With ωB97X-D3(BJ), we obtain for the gas-phase oxidative addition Rh(C2H4)Cp + CH4 → RhH(C2H4)(CH3)Cp a Hirshfeld charge of the rhodium atom in the product of 0.37 e.

With ωB97X-D3(BJ), we obtain for the gas-phase oxidative insertion of Rh(Me-amd)(CO)2 into SiH4 to form RhH(Me-amd)(SiH3)(CO)2 (Me-amd: N,N'-dimethylacetamidinate) a Hirshfeld charge of the rhodium atom in the product of 0.27 e.

Calculations on the gas-phase oxidative addition RhCp(CO) + HCl → RhHCpCl(CO) with ωB97X-D3(BJ) yield a Hirshfeld charge of the rhodium atom in the product of 0.33 e.

With ωB97X-D3(BJ), we obtain for RhCl(PF3)2 + CH4 → RhH(CH3)Cl(PF3)2 (gas phase, oxidative addition) a Hirshfeld charge of the rhodium atom in the product of 0.24 e.

Calculations on the oxidative addition Rh(acac)(cod)(g) + SiH4(g) → RhH(SiH3)(acac)(cod)(g) (acac: acetylacetonate, cod: 1,5-cyclooctadiene) with ωB97X-D3(BJ) (remark: a species has a lower, rearranged form) yield a Hirshfeld charge of the rhodium atom in the product of 0.31 e.

With ωB97X-D3(BJ), we obtain for the homogeneous gas reaction RhCl(CO)2 + SiF2 → Rh(SiClF2)(CO)2 (bond insertion) a Hirshfeld charge of the rhodium atom in the product of 0.10 e and a Hirshfeld charge of the silicon atom in the product of 0.32 e.

Calculations on RhCl(CO)2 + H2O → RhH(OH)Cl(CO)2 (gas phase, oxidative addition) with ωB97X-D3(BJ) yield a Hirshfeld charge of the rhodium atom in the product of 0.40 e.

With ωB97X-D3(BJ), we obtain for the gas-phase reaction Rh(acac) + H2O → RhH(acac)(OH) (acac: acetylacetonate) a Hirshfeld charge of the rhodium atom in the product of 0.49 e.

With ωB97X-D3(BJ), we obtain for Rh(CH2CHCH2)(CO) + H2O → RhH(CH2CHCH2)(OH)(CO) (gas phase, oxidative addition) a Hirshfeld charge of the rhodium atom in the product of 0.39 e.